With PBEsol+DMFT at 600 K with a fixed double counting, paramagnetic, we obtain for spinel tricobalt tetrasulfide (double counting: fixed, kelvin: 600) an effective mass enhancement from dynamical mean-field theory of 2.2 and a largest persistent on-site moment along one axis in the paramagnetic DMFT solution of 1.2 μB.
Calculations on PbCrO3 (Pm-3m) with PBEsol+DMFT at 600 K, paramagnetic yield an effective mass enhancement from dynamical mean-field theory of 3.4, an electronic specific heat coefficient γ per formula unit from dynamical mean-field theory of 27.5 mJ/(mol K²), a largest DMFT instantaneous on-site magnetic moment (z component) of 2.34 μB, a largest persistent on-site moment along one axis in the paramagnetic DMFT solution of 1.8 μB and an energy gap from paramagnetic DMFT of 0.0 eV.
With PBEsol+DMFT at 600 K, paramagnetic, we obtain for perovskite CaRhO3 (Pnma) an effective mass enhancement from dynamical mean-field theory of 1.6, an electronic specific heat coefficient γ per formula unit from dynamical mean-field theory of 27.7 mJ/(mol K²), a largest DMFT instantaneous on-site magnetic moment (z component) of 1.41 μB, a largest persistent on-site moment along one axis in the paramagnetic DMFT solution of 0.5 μB and an energy gap from paramagnetic DMFT of 0.0 eV.
Calculations on TiHCl (R-3m) with PBEsol+DMFT at 600 K, paramagnetic yield an effective mass enhancement from dynamical mean-field theory of 1.4, an electronic specific heat coefficient γ per formula unit from dynamical mean-field theory of 4.6 mJ/(mol K²), a largest DMFT instantaneous on-site magnetic moment (z component) of 1.63 μB, a largest persistent on-site moment along one axis in the paramagnetic DMFT solution of 0.3 μB and an energy gap from paramagnetic DMFT of 0.0 eV.
Calculations on CaLaTi2O6 (R32) with PBEsol+DMFT at 600 K, paramagnetic yield an effective mass enhancement from dynamical mean-field theory of 1.5, an electronic specific heat coefficient γ per formula unit from dynamical mean-field theory of 13.3 mJ/(mol K²), a largest DMFT instantaneous on-site magnetic moment (z component) of 1.26 μB, a largest persistent on-site moment along one axis in the paramagnetic DMFT solution of 0.2 μB and an energy gap from paramagnetic DMFT of 0.0 eV.